compound, space group, case, method, remark, maximum local spin moment [μB]
LiFePb2O6, -, "(010) surface slab, about 8 Å thick, orientation given in the ordered crystal's axes, with zirconium in place of the outermost lead", HSE, "doubtful: the run may have ended in a false, metastable or unconverged electronic or spin state", 3.479
KGdTe2, #166, "neutral H_i, supercell size: 28 atoms", HSE, -, 7.091
KGdS2, #166, -, HSE, -, 7.015
Ba3HfTi2O9, #38, "N_O (next to 2 Ti), 11.1% N doping", r²SCAN, doubtful, 0.601
tantalum(V) oxide, #59, "Si_O (site 1 of 3), 10% Si doping", DFT-LDA, -, 0.010
α-gadolinium sesquisulfide, -, "(0 0 1) facet, film thickness 7.5 Å", TM, -, 6.770
DyAsO4, I41/amd, "(110) surface, 5.0 Å film", SOGGA, -, 4.815
Tl2RuCl2Br4, #12, "(0 0 1) facet, film thickness 11.7 Å", HISS, -, 1.620
Mn2CoO6, C2/m, -, r²SCAN, not the ground state, 2.689
MoBiF6, #148, -, mBEEF, -, 2.619
HgMnO3, R-3, -, GGA-PBEsol, -, 2.399
Bi4V2O11, #2, "neutral antisite vanadium on the Bi sublattice (site 2 of 2), supercell size: 34 atoms", r²SCAN, doubtful: two programs disagree under PBEsol, 1.573
MnBiSe2I, #12, "Si_Bi, 25% Si doping", TASK, not the ground state, 4.509
Cs2MgCrH6, #164, -, r2SCANh, -, 2.033
MgSnCoF6, #149, "(11-20) facet, film thickness 5.3 Å", HISS, -, 2.674
CaFeSbO5, #15, -, r²SCAN, -, 3.832